DFT results

Crystal; Space group; Case; Theory; Remark; Density of states within about 0.2 eV of the Fermi level [states/eV per atom]
NaCl-type TmS; -; -; LDA; doubtful: the average over energy may be far from the value at the Fermi level itself, and can even change the other way; 7.119
La3GeS2 (11-20); P-3m1; 10.6 Å slab; HSE06; -; 0.262
Y6BSe3S2 (010); C2/m; 11.7 Å slab; HSE06; -; 0.394
Pt2Cu (001); I4/mmm; 5.6 Å slab; HSE12; -; 0.631
Zr2AuAg (100); I4/mmm; 10.6 Å slab; optB88-vdW; -; 1.287
AuCu2Sn3 (11-20); R-3; 7.3 Å slab; HSEsol; -; 0.425
Pt3Zn2; R-3m; (0001) surface, 10.6 Å film; r²SCAN; -; 0.477
Hf2PdAu3 (110); P4mm; 7.4 Å slab; r2SCAN+rVV10+SOC; -; 0.512
Zr4Ag (110); I4/m; 15.1 Å slab; LDA; -; 1.296
Ag3Cu2Al3 (11-20); P3m1; 4.3 Å slab; HSE06; doubtful; 0.312
Ag2Al (100); C2/m; 4.9 Å slab; PBEsol; -; 0.439
VNi2Al3; P4/mmm; -; r²SCAN; -; 0.425